Ta2Co (I4/mcm)
functional: HSE12+SOC
computed energy band gap: 0.00 eV
measured: band gap = 0 eV (C16, a metal, no gap)

alpha-Ga4GeO8, -1.5% uniaxial strain parallel to [010]
functional: r²SCAN
computed energy band gap: 3.02 eV

tetragonal Y2Mn3CoPb4 (P-4m2, tetragonal)
functional: r²SCAN
remark: not the ground state; doubtful: two programs disagree under PBEsol
length of lattice vector a: 4.314 Å
length of lattice vector c: 12.54 Å

Zr4Te3Se5 (Pm)
functional: r²SCAN
ρ_calc: 5.526 g/cm³
average nearest-neighbor distance: 2.714 Å
length of lattice vector a: 6.500 Å
unit cell dimension b: 3.901 Å
length of lattice vector c: 13.54 Å
conventional-cell β: 91.69 deg

monoclinic ordered CaCuCrTe0.5S2.5 (Pm, monoclinic)
functional: HSEsol
remark: doubtful
harmonic average of the effective mass of holes over crystal directions: 0.872 m_0

orthorhombic CaCu2O3 (Pmmn, orthorhombic), ε_biax = -0.5% in the (001) plane
functional: HSE
V/N: 12.3 A^3/atom

tetragonal InCuFe2S4 (I-42m, tetragonal), ε_biax = +1.5% in the (001) plane
functional: vdW-DF2
computed energy band gap: 0.00 eV

monoclinic C5H4Cl2OS2 (C2/c, monoclinic)
functional: r2SCAN+D3(BJ)
enthalpy of formation: -0.25 eV per atom

monoclinic Au7Al3 (C2/m, monoclinic)
functional: PET-OMat-S (machine-learned potential)
lowest zone-centre optic mode frequency (negative when imaginary): 21.35 cm^-1

L12 NpGa3
functional: GGA-PBEsol
V/N: 18.3 A^3/atom

tetragonal UAu2Si2 (I4/mmm, tetragonal)
functional: LDA
magnetic moment: 0.00 Bohr magnetons per atom

monoclinic BiSbTe3 (C2/m, monoclinic)
functional: LDA
near-Fermi-level density of states (DOS, window half-width ≈ 0.2 eV): 0.125 states/eV per atom

trigonal Ca2In6Cd (P-3m1, trigonal)
functional: HSE
near-Fermi-level density of states (DOS, window half-width ≈ 0.2 eV): 0.334 states/eV per atom

orthorhombic TaTi2C (Cmmm, orthorhombic), cell parameters taken from HfTi2C
functional: r²SCAN
reflectance at 589 nm: 51.69 %
refractive index n (λ = 589 nm): 3.108
extinction coefficient k at 589 nm: 2.976
refractive index n (λ = 193 nm): 1.575
extinction coefficient k at 193 nm: 2.110

cubic Os2CoGe (F-43m, cubic)
functional: LDA
computed energy band gap: 0.00 eV

trigonal ScSb5Te9 (P3m1, trigonal)
functional: rVV10
V/N: 33.6 A^3/atom